First-principles data

Compound & Symmetry & Case & Functional & Result \\
\hline
Mo2NbS10W2 & - & neutral S vacancy (next to 2 Mo and 1 Nb) in a sheet, 30-atom cell & PBEsol & geometric thickness (center to center of the outermost atoms) 3.227 angstrom; mean outward NN displacement Δr around the defect 0.061 angstrom; maximum atomic displacement in the host lattice 0.106 angstrom \\
CaLaAuCu & F-43m & neutral Au vacancy, 32-atom cell, from the pure elements & r²SCAN & energy of formation 2.01 eV \\